Calculated properties

formula; symmetry; case; theory; remark; result
BaSe; R3m; -; PET-MAD-S 1.6 (machine-learned potential); -; "lattice thermal conductivity at 300 K, averaged over x, y and z 3.057 W m-1 K-1; phonon thermal conductivity κph in the plane normal to c at 300 K 3.034 W m-1 K-1; κL along the c axis at 300 K 3.102 W m-1 K-1; directionally averaged lattice thermal conductivity at 300 K without isotope scattering 3.093 W m-1 K-1"
SiSn; P-6m2; -; r2SCAN; without LO-TO splitting; top zone-centre optical mode 442 cm^-1
In4Sn2SeS; I-4; -; WC; -; calculated energy band gap 0.00 eV
CsRbAuSb; P21/m; on the lattice of CsRbAgSb; AM05; -; calculated lowest direct band-gap energy E_dir 1.017 eV
FrLuS2; P63/mmc; -; optB86b-vdW; doubtful: it includes the strain energy of another functional's geometry; E_f -1.94 eV per atom
Ru2Ni2GeSi; P4mm; -; r2SCAN; -; "DOS near EF (about ±0.2 eV) 0.503 states/eV per atom; degree of spin polarisation around EF -40.18 %; largest local magnetic moment (spin contribution) 1.165 μB"
AgCNS; C2/c; -; r2SCAN; doubtful: it relaxed to a cell whose proportions differ from the given one's by over 8%; static relative permittivity 10.9
MgHgS2; P3m1; +1.5% uniaxial strain along [1-100]; r2SCAN; without LO-TO splitting; top zone-centre optical mode 358 cm^-1
Mg2ScAg; P4mm; -; SCAN+rVV10; -; "DOS near EF (about ±0.2 eV) 0.491 states/eV per atom; mean carrier speed at the Fermi energy 5.439 10⁵ m/s"
PNO; I212121; -; r2SCAN+D4; -; static relative permittivity 6.0
PtRh; P-6m2; -; optB88-vdW; -; lowest optical phonon frequency at Γ (imaginary shown as negative) 82.86 cm^-1
In3GaO6; R3; -; PBEsol; without LO-TO splitting; top zone-centre optical mode 609 cm^-1
Ga2SeS2; Cm; -; r2SCAN; -; E_f -0.78 eV per atom
Hf2TiN3; I4/mmm; -; HISS; -; calculated energy band gap 0.00 eV
NaCdIrH6; F-43m; -; r2SCAN; -; lowest optical phonon frequency at Γ (imaginary shown as negative) 68.77 cm^-1
Li2Ba2SbBi; P-6m2; -; rVV10; -; E_f -0.91 eV per atom
RbInS2; I-4m2; on the lattice of KInS2; r2SCAN; -; calculated lowest direct band-gap energy E_dir 2.367 eV
Rb4SiCN4; C2/m; -; HSE06; -; calculated energy band gap 2.25 eV
Ga4TeSeS2; Cm; -1% biaxial strain in the (100) plane; r2SCAN+D3(BJ); -; "first-shell Te bond distance (max.) 2.609 Å; lattice strain Δd/d0 of the (100) planes 0.566 %"
Rb2TlI3; Immm; -1.5% biaxial strain in the (001) plane; TASK; -; calculated lowest direct band-gap energy E_dir 5.085 eV
CaSiN2; I-42d; -; r2SCAN; -; E_f -1.47 eV per atom
MgLuScIn; F-43m; -; PBEsol; -; "lowest optical phonon frequency at Γ (imaginary shown as negative) 123.5 cm^-1; electron-phonon mass enhancement parameter λ 0.187; electron MFP at 300 K 7.737 nm"
Mg2Sc6O; Fm-3m; -; HSE06; -; E_f -0.67 eV per atom
YAlPAs; R3m; -; r2SCAN+D3(BJ)-ATM; -; average electron effective mass 1.44 m0